Relaxed structures from a DFT study of the aqueous equilibrium [La(C2O4)(H2O)6]⁺ ⇌ [La(C2O4)(OH)(H2O)5] + H⁺; ligand, in any protonation state: oxalate

They can include metastable forms and fragments. Learned potentials proposed many of the starting structures.

A dissolved species (2 C, 11 H, 1 La and 10 O atoms, singlet), relaxed in B3LYP-D4 in a continuum of water:
24
pbc="F F F"
La -0.176 -0.055 0.006
O -1.291 2.203 -0.018
C -1.298 2.956 -1.044
O -1.864 4.057 -1.138
C -0.503 2.408 -2.29
O 0.038 1.266 -2.134
O -0.454 3.102 -3.319
O -1.908 -0.314 2.285
O -2.266 -1.246 -0.104
O 0.303 -1.827 -1.956
O 0.973 1.066 2.114
O 2.484 -0.006 -0.416
O 0.865 -2.182 1.275
H -1.542 -0.953 2.914
H -2.272 -0.861 1.529
H -2.334 -2.16 -0.413
H 0.669 -1.395 -2.744
H 0.954 -2.509 -1.723
H 0.541 0.921 2.971
H 1.911 0.869 2.263
H 2.72 0.371 -1.279
H 2.924 -0.87 -0.393
H 1.307 -1.972 2.112
H 0.22 -2.871 1.5

A dissolved species (2 C, 9 H, 1 La and 9 O atoms, singlet), relaxed in B3LYP-D4 in a continuum of water:
21
pbc="F F F"
La -0.053 0.479 0.057
O 0.595 0.623 -2.379
C 1.682 0.137 -2.83
O 2.067 0.185 -4.01
C 2.594 -0.584 -1.766
O 2.149 -0.585 -0.573
O 3.661 -1.095 -2.145
O -2.324 0.554 -1.313
O 1.166 -0.199 2.321
O -1.974 0.755 1.918
O 0.376 2.709 0.513
O -1.008 -2.016 0.348
H -3.126 0.222 -0.88
H 0.338 3.444 1.137
H 0.617 -0.599 3.014
H -1.892 -2.132 0.729
H -2.201 -0.032 2.438
H -0.444 -2.645 0.826
H 1.913 -0.807 2.208
H -1.821 1.453 2.574
H -2.313 0.133 -2.188

A dissolved species (2 C, 7 H, 1 La and 8 O atoms, singlet), relaxed in B3LYP-D4 in a continuum of water:
18
pbc="F F F"
La 0.337 -0.109 -0.339
O -1.027 1.957 0.026
C -1.082 2.561 1.146
O -1.749 3.577 1.394
C -0.21 1.927 2.295
O -0.215 2.461 3.415
O 0.446 0.885 1.967
O 1.72 -1.889 1.048
O -1.159 0.057 -2.521
O 2.238 0.622 -1.456
O -1.056 -2.36 -0.417
H 1.938 -1.616 1.954
H 2.563 -2.172 0.66
H -1.181 -0.694 -3.135
H -2.086 0.32 -2.408
H 2.709 0.197 -2.185
H -1.593 -2.53 -1.208
H -0.595 -3.194 -0.235

A dissolved species (2 C, 13 H, 1 La and 11 O atoms, singlet), relaxed in B3LYP-D4 in a continuum of water:
27
pbc="F F F"
La 0.118 0.526 -0.328
O -0.204 -3.275 0.671
C -0.149 -3.785 -0.494
O 0.201 -4.951 -0.758
C -0.556 -2.857 -1.692
O -0.296 -1.621 -1.577
O -1.101 -3.393 -2.676
O 1.599 -1.252 0.951
O -2.374 1.398 -0.645
O -1.675 -1.037 0.981
O -0.055 1.488 2.169
O 0.043 3.249 -0.261
O 0.59 1.154 -2.569
O 2.58 1.497 0.103
H 1.017 -2.051 0.949
H -2.982 0.923 -0.056
H 2.95 1.981 -0.652
H 0.874 2.058 -2.762
H 0.101 3.629 -1.151
H -0.634 0.996 2.774
H -1.798 -0.882 1.93
H 0.788 3.64 0.223
H 1.797 -1.071 1.882
H -2.513 2.338 -0.453
H -0.347 2.41 2.238
H -1.2 -1.909 0.911
H 3.226 0.798 0.294

A dissolved species (2 C, 13 H, 1 La and 11 O atoms, singlet), relaxed in B3LYP-D4 in a continuum of water:
27
pbc="F F F"
La -0.067 0.499 -0.535
O -1.474 -0.265 1.479
C -0.94 -0.719 2.538
O -0.447 -0.02 3.453
C -0.837 -2.261 2.645
O -1.359 -2.827 3.625
O -0.202 -2.827 1.697
O 1.691 -1.144 0.586
O 0.775 1.809 1.681
O -0.384 3.016 -1.239
O -0.944 -2.002 -0.86
O -2.498 0.748 -1.542
O 0.911 -0.041 -2.664
O 2.447 1.491 -1.223
H 2.239 -1.607 -0.066
H 1.12 -1.842 0.997
H 0.339 1.34 2.43
H 0.469 2.727 1.738
H 0.445 3.473 -1.454
H -0.972 3.19 -1.991
H -0.741 -2.4 0.02
H -0.428 -2.516 -1.5
H -2.579 1.294 -2.34
H -2.923 -0.095 -1.767
H 1.011 -0.932 -3.026
H 3.149 1.048 -0.723
H 2.201 0.863 -1.958

A dissolved species (2 C, 11 H, 1 La and 10 O atoms, singlet), relaxed in B3LYP-D4 in a continuum of water:
24
pbc="F F F"
La 0.189 -0.094 0.027
O -2.219 0.184 0.721
C -3.125 0.59 -0.077
O -4.324 0.75 0.203
C -2.64 0.908 -1.543
O -1.4 0.719 -1.761
O -3.472 1.312 -2.371
O 1.014 2.471 0.04
O 2.626 -0.886 0.846
O -0.256 -2.447 1.528
O 1.769 0.449 -2.076
O 0.2 -2.285 -1.014
O 0.388 0.709 2.565
H 1.302 2.815 0.901
H 1.707 2.737 -0.584
H 2.927 -1.718 0.448
H 3.348 -0.258 0.683
H -0.212 -2.706 0.56
H -1.191 -2.517 1.774
H 1.84 -0.333 -2.646
H 1.41 1.142 -2.653
H -0.418 -2.449 -1.74
H 0.991 0.19 3.12
H -0.453 0.717 3.048

A dissolved species (2 C, 7 H, 1 La and 8 O atoms, singlet), relaxed in B3LYP-D4 in a continuum of water:
18
pbc="F F F"
La -0.347 -0.26 -0.16
O 1.382 -0.013 1.651
C 1.655 1.109 2.188
O 2.477 1.302 3.097
C 0.853 2.341 1.617
O 0.049 2.073 0.666
O 1.047 3.461 2.113
O -2.373 -0.898 0.789
O 0.782 -2.648 0.147
O -1.377 1.355 -1.992
O 0.4 -1.097 -2.559
H -2.582 -0.722 1.718
H 0.228 -3.431 -0.003
H 1.191 -2.79 1.016
H -1.838 2.135 -1.645
H -1.987 0.968 -2.641
H 0.572 -2.046 -2.673
H -0.133 -0.839 -3.328

A dissolved species (2 C, 5 H, 1 La and 7 O atoms, singlet), relaxed in B3LYP-D4 in a continuum of water:
15
pbc="F F F"
La 0.599 0.542 -0.347
O -3.592 -1.205 0.086
C -2.429 -0.89 -0.206
O -1.75 0.048 0.328
C -1.684 -1.699 -1.336
O -0.498 -1.305 -1.595
O -2.275 -2.638 -1.887
O 0.575 1.091 2.236
O 0.821 2.48 -1.601
O 2.853 -0.694 0.148
H -0.303 1.213 2.632
H 1.1 1.848 2.542
H 0.128 2.841 -2.172
H 2.833 -1.461 0.743
H 3.62 -0.17 0.43

A dissolved species (2 C, 9 H, 1 La and 9 O atoms, singlet), relaxed in B3LYP-D4 in a continuum of water:
21
pbc="F F F"
La -0.048 0.481 0.068
O 0.586 0.607 -2.372
C 1.668 0.115 -2.828
O 2.039 0.142 -4.013
C 2.594 -0.585 -1.762
O 2.159 -0.571 -0.565
O 3.661 -1.095 -2.142
O -2.319 0.547 -1.301
O 1.172 -0.203 2.328
O -1.973 0.75 1.926
O 0.385 2.706 0.503
O -1.006 -2.012 0.358
H -3.122 0.213 -0.87
H 0.418 3.527 1.008
H 0.629 -0.596 3.029
H -1.931 -2.116 0.631
H -2.207 -0.047 2.428
H -0.504 -2.608 0.936
H 1.919 -0.813 2.215
H -1.816 1.432 2.597
H -2.303 0.124 -2.174

A dissolved species with 12 outer waters (2 C, 35 H, 1 La and 22 O atoms, singlet), relaxed in B3LYP-D4 in a continuum of water:
60
pbc="F F F"
La -0.267 0.131 -0.506
O -1.734 2.209 -0.56
C -1.81 3.006 -1.545
O -2.531 4.014 -1.624
C -0.885 2.653 -2.766
O -0.139 1.63 -2.608
O -0.917 3.359 -3.787
O -2.13 -0.219 1.354
O -2.036 -1.211 -1.567
O 0.992 -1.681 -2.181
O 0.56 1.066 1.821
O 2.321 0.687 -0.627
O 0.477 -2.124 0.788
H -1.842 -0.664 2.164
H -2.901 -0.737 1.008
H -2.211 -1.14 -2.524
H 1.907 -1.823 -1.892
H 0.507 -2.509 -1.961
H -0.057 0.942 2.576
H 1.376 0.601 2.115
H 2.586 0.95 -1.538
H 2.805 -0.138 -0.403
H 0.293 -2.179 1.754
H -0.02 -2.835 0.327
O 3.14 -1.722 0.433
H 2.208 -2.049 0.49
H 3.688 -2.484 0.194
O 3.05 1.621 4.542
H 2.996 0.838 3.943
H 3.853 1.483 5.068
O 0.209 -0.382 -4.517
H 0.568 -0.965 -3.812
H 0.074 0.457 -4.027
O -0.832 -3.474 -1.19
H -1.416 -2.654 -1.368
H -1.319 -4.251 -1.498
O -2.46 -1.038 -4.477
H -2.592 -1.915 -4.866
H -1.493 -0.854 -4.583
O -2.371 5.559 -4.571
H -2.958 5.852 -3.859
H -1.902 4.777 -4.196
O -0.871 0.463 4.132
H -1.805 0.645 4.315
H -0.351 0.883 4.869
O 0.278 -1.921 3.504
H 0.134 -2.623 4.155
H -0.241 -1.138 3.815
O 0.728 1.6 5.982
H 0.865 1.05 6.768
H 1.604 1.606 5.515
O 2.581 1.724 -3.163
H 1.599 1.767 -3.117
H 2.764 1.105 -3.887
O 2.625 -0.526 2.9
H 1.907 -1.128 3.199
H 3.003 -0.951 2.1
O -4.082 -1.486 -0.034
H -3.331 -1.427 -0.725
H -4.195 -2.431 0.146

A dissolved species with 12 outer waters (2 C, 35 H, 1 La and 22 O atoms, singlet), relaxed in B3LYP-D4 in a continuum of water:
60
pbc="F F F"
La 0.339 -0.286 0.523
O -0.852 1.963 0.884
C -1.183 2.738 -0.067
O -1.708 3.857 0.05
C -0.868 2.189 -1.502
O -0.2 1.115 -1.543
O -1.271 2.825 -2.498
O -1.557 -0.828 2.703
O -1.665 -1.647 0.226
O 0.929 -1.808 -1.556
O 1.503 0.368 2.78
O 2.783 0.44 -0.277
O 1.622 -2.525 1.368
H -1.329 -1.65 3.192
H -1.967 -1.15 1.859
H -2.08 -1.623 -0.657
H 0.582 -1.527 -2.435
H 1.889 -1.931 -1.651
H 0.951 1.075 3.198
H 1.509 -0.398 3.394
H 2.697 0.738 -1.213
H 3.255 -0.423 -0.335
H 1.758 -2.446 2.34
H 0.893 -3.184 1.255
O 2.202 1.23 -2.88
H 1.263 1.165 -2.595
H 2.323 0.491 -3.496
O -0.87 6.189 -1.297
H -1.191 5.367 -0.869
H -0.456 5.871 -2.127
O -0.322 -1.113 -3.897
H -0.379 -0.189 -4.259
H -0.213 -1.693 -4.665
O -0.172 2.431 3.516
H -0.94 2.029 3.982
H -0.46 2.43 2.574
O 3.615 -2.189 -0.454
H 3.004 -2.462 0.273
H 4.473 -2.592 -0.255
O -0.84 -3.302 3.775
H -0.865 -3.694 2.865
H -1.435 -3.831 4.327
O 1.567 -2.079 4.097
H 0.719 -2.577 4.174
H 2.162 -2.437 4.773
O -0.623 1.435 -4.808
H -0.858 1.95 -3.996
H 0.227 1.802 -5.092
O -0.732 -3.881 1.135
H -0.976 -4.658 0.612
H -1.168 -3.064 0.695
O 0.245 4.912 -3.595
H -0.166 5.17 -4.434
H -0.265 4.129 -3.3
O -2.443 1.081 4.424
H -2.209 0.339 3.81
H -2.446 0.686 5.308
O -2.704 -1.379 -2.481
H -3.212 -2.116 -2.853
H -1.884 -1.337 -3.025

A dissolved species with 12 outer waters (2 C, 33 H, 1 La and 21 O atoms, singlet), relaxed in B3LYP-D4 in a continuum of water:
57
pbc="F F F"
La 0.552 -0.372 0.144
O 1.164 0.324 -2.213
C 1.861 -0.383 -3.006
O 2.052 -0.149 -4.213
C 2.512 -1.661 -2.369
O 2.21 -1.864 -1.146
O 3.247 -2.37 -3.069
O -1.643 -0.754 -1.199
O 2.347 -0.822 1.961
O -1.229 0.101 2.068
O 0.686 2.024 0.694
O -0.305 -2.73 0.982
H -2.287 -0.14 -0.774
H -0.133 2.424 0.361
H 2.407 -0.276 2.785
H -1.129 -2.658 1.513
H -1.694 -0.66 2.481
H 0.38 -3.11 1.577
H 2.289 -1.761 2.251
H -0.874 0.702 2.758
H -1.655 -0.53 -2.162
O 3.223 -4.084 0.044
H 2.87 -3.296 -0.448
H 2.886 -4.854 -0.439
O 0.265 2.856 -2.588
H 0.949 3.334 -2.068
H 0.547 1.912 -2.492
O -2.046 3.179 -1.161
H -1.206 3.051 -1.676
H -1.907 3.993 -0.654
O -2.643 -2.198 2.405
H -3.417 -1.908 1.858
H -3.007 -2.691 3.155
O -4.594 -1.198 0.76
H -4.208 -0.326 0.525
H -5.437 -0.995 1.192
O 0.023 1.497 -5.112
H 0.063 2.232 -4.47
H 0.806 0.946 -4.868
O 2.24 3.596 -0.749
H 2.268 4.462 -0.317
H 1.702 3.005 -0.131
O -1.769 -0.224 -3.883
H -2.663 0.031 -4.154
H -1.169 0.423 -4.331
O 1.953 -3.524 2.346
H 2.126 -4.129 3.083
H 2.464 -3.866 1.565
O -3.078 1.094 0.284
H -2.722 1.872 -0.211
H -2.419 0.898 0.99
O 0.278 2.061 3.25
H 0.473 2.134 2.246
H -0.003 2.94 3.544
O 2.474 0.794 4.159
H 2.263 0.329 4.983
H 1.66 1.32 3.94

A dissolved species with 12 outer waters (2 C, 33 H, 1 La and 21 O atoms, singlet), relaxed in B3LYP-D4 in a continuum of water:
57
pbc="F F F"
La -0.005 0.727 0.553
O 0.628 1.106 -1.877
C 1.402 0.348 -2.522
O 1.599 0.399 -3.757
C 2.155 -0.743 -1.681
O 1.806 -0.812 -0.463
O 3.013 -1.444 -2.246
O -2.175 1.335 -0.657
O 1.326 0.059 2.74
O -1.771 1.029 2.592
O 0.681 2.97 1.113
O -1.264 -1.578 0.613
H -3.025 1.323 -0.172
H 0.603 3.685 0.466
H 0.655 -0.239 3.393
H -2.249 -1.645 0.645
H -1.558 0.313 3.232
H -0.92 -2.213 1.281
H 1.83 -0.759 2.517
H -1.446 1.879 2.993
H -2.345 1.576 -1.607
O -0.404 1.907 -4.901
H 0.338 1.372 -4.524
H -0.61 1.488 -5.751
O 4.855 -3.415 1.55
H 4.88 -3.345 0.561
H 5.559 -2.826 1.863
O -4.126 0.984 1.284
H -4.841 1.515 1.666
H -3.351 1.06 1.898
O -0.056 -3.133 2.553
H 0.885 -2.964 2.285
H -0.152 -4.092 2.643
O 4.698 -3.284 -1.162
H 4.065 -2.599 -1.5
H 5.528 -3.113 -1.633
O 3.299 -0.875 -5.5
H 3.822 -1.547 -5.04
H 2.727 -0.486 -4.798
O -4.011 -1.661 0.619
H -4.198 -0.735 0.904
H -4.378 -2.221 1.319
O 2.37 -2.279 1.74
H 3.268 -2.69 1.758
H 2.271 -1.878 0.843
O -0.825 -1.051 4.15
H -0.893 -1.246 5.097
H -0.626 -1.908 3.7
O -2.614 2.028 -3.217
H -1.821 1.976 -3.801
H -2.849 2.982 -3.176
O -0.699 3.406 3.275
H -0.114 3.309 2.445
H -0.089 3.393 4.027
O -3.302 4.728 -2.973
H -4.185 4.923 -3.326
H -3.363 4.96 -2.033

A dissolved species with 12 outer waters (2 C, 37 H, 1 La and 23 O atoms, singlet), relaxed in B3LYP-D4 in a continuum of water:
63
pbc="F F F"
La 0.619 0.792 0.206
O -0.258 2.502 -1.544
C -1.308 2.323 -2.24
O -1.802 3.126 -3.045
C -1.998 0.929 -2.037
O -1.436 0.141 -1.227
O -3.036 0.666 -2.687
O 2.747 -0.757 0.874
O 1.234 1.154 2.59
O -1.489 1.933 1.267
O 2.574 2.512 -0.118
O -0.334 -1.566 1.01
O 0.219 -1.094 3.594
O 1.571 -0.117 -2.074
H 2.938 -1.635 0.454
H 2.693 -0.919 1.828
H 2.164 1.29 2.816
H -2.257 1.325 1.418
H -1.272 2.269 2.166
H 2.471 3.088 -0.912
H 3.44 2.055 -0.203
H -1.3 -1.719 0.868
H -0.192 -1.527 1.996
H 0.662 -0.248 3.277
H -0.62 -0.782 3.992
H 2.493 -0.456 -2.168
H 0.981 -0.844 -2.379
O -2.159 0.235 4.42
H -2.57 0.219 5.297
H -1.667 1.092 4.365
O -3.524 0.258 1.975
H -3.376 -0.602 1.519
H -3.144 0.151 2.875
O 4.155 -1.092 -2.226
H 4.541 -0.445 -1.598
H 3.943 -1.871 -1.667
O -0.371 -2.063 -2.603
H -0.932 -1.434 -2.103
H -0.085 -2.72 -1.93
O 1.803 4.089 -2.239
H 0.96 3.585 -2.101
H 2.127 3.805 -3.108
O 3.244 -3.07 -0.458
H 3.766 -3.756 -0.015
H 2.313 -3.41 -0.498
O 4.728 0.777 -0.185
H 4.13 0.209 0.36
H 5.542 0.883 0.33
O -4.441 1.918 -4.693
H -4.059 2.786 -4.891
H -3.878 1.563 -3.965
O -3.987 -1.795 -1.947
H -3.647 -0.915 -2.254
H -3.595 -2.439 -2.556
O -0.615 2.396 3.844
H -0.343 3.211 4.289
H 0.223 1.971 3.432
O 0.603 -3.606 -0.491
H 0.281 -2.928 0.161
H 0.228 -4.453 -0.209
O -2.996 -2.075 0.571
H -3.349 -2.901 0.934
H -3.349 -2.011 -0.357

A dissolved species with 12 outer waters (2 C, 37 H, 1 La and 23 O atoms, singlet), relaxed in B3LYP-D4 in a continuum of water:
63
pbc="F F F"
La 0.485 0.265 0.088
O -0.282 2.117 -1.462
C -1.31 2.024 -2.194
O -1.614 2.798 -3.125
C -2.248 0.805 -1.894
O -1.744 -0.119 -1.2
O -3.417 0.81 -2.347
O 2.427 -1.349 1.107
O 1.27 1.257 2.197
O -1.622 1.298 1.352
O 2.814 1.056 -0.866
O -0.664 -1.798 1.324
O 0.733 -1.028 3.521
O 0.878 -0.827 -2.311
H 2.611 -2.166 0.578
H 2.103 -1.655 1.97
H 2.219 1.419 2.298
H -2.288 0.584 1.462
H -1.406 1.616 2.261
H 2.851 1.872 -1.427
H 3.478 1.142 -0.146
H -1.628 -1.602 1.408
H -0.261 -1.653 2.22
H 0.961 -0.148 3.096
H 0.173 -0.792 4.289
H 1.782 -1.172 -2.464
H 0.243 -1.553 -2.491
O -4.957 2.968 -3.093
H -4.336 2.24 -2.856
H -4.381 3.683 -3.401
O 2.875 3.274 -2.443
H 2.061 3.569 -2.925
H 3.558 3.203 -3.127
O 3.61 -1.353 -2.188
H 3.426 -2.089 -1.57
H 3.475 -0.531 -1.669
O -4.86 -0.927 -0.759
H -4.369 -0.35 -1.396
H -4.895 -1.796 -1.187
O -1.282 -2.616 -2.38
H -1.657 -1.833 -1.924
H -0.901 -3.162 -1.657
O 2.721 -3.487 -0.528
H 3.226 -4.251 -0.214
H 1.766 -3.745 -0.474
O -0.955 -0.032 5.555
H -1.847 -0.406 5.628
H -0.638 0.041 6.469
O -0.607 2.196 3.762
H -0.75 1.494 4.426
H 0.209 1.901 3.248
O 0.03 -3.878 -0.261
H -0.235 -3.193 0.406
H -0.288 -4.725 0.086
O -3.281 -0.948 1.471
H -3.871 -0.981 0.673
H -3.845 -1.152 2.231
O 0.665 4.172 -3.83
H 0.526 5.113 -3.645
H -0.18 3.73 -3.56
O 4.375 0.599 1.357
H 3.795 -0.199 1.343
H 5.27 0.27 1.187
